Simulation summary

[hybrid DFT (HSE06)] BaRuIn3 (R-3m), Ag incorporated on the Ru sublattice (AgRu), 1 in 7: density of states N(E) averaged over approximately E_F ± 0.4 eV = 0.385 states/eV per atom
[DFT (PBEsol)] NiAs-type MgTe: elastic stiffness c44 = 20.77 GPa, polycrystalline Poisson's ratio ν (Hill average) = 0.298, polycrystalline P-wave velocity = 4.067 km/s, polycrystalline shear wave velocity = 2.181 km/s, Θ_D (elastic) = 245.5 K